Formula  Symmetry  Theory  Result
InNb₂F₁₁  Ibam  DFT-r2SCAN  computed smallest direct band-gap energy E_g,dir 2.60 eV
Mg₂OSe  Pmmn  DFT-HSE06  computed smallest direct band-gap energy E_g,dir 3.62 eV; computed band gap with SOC 3.55 eV
RbNbBr₆  F-43m  DFT-HSE06  computed smallest direct band-gap energy E_g,dir 2.22 eV; computed band gap with SOC 2.12 eV
C₁₁H₁₁ClFeSi  Cc  DFT-HSE06  computed smallest direct band-gap energy E_g,dir 5.03 eV; computed band gap with SOC 5.01 eV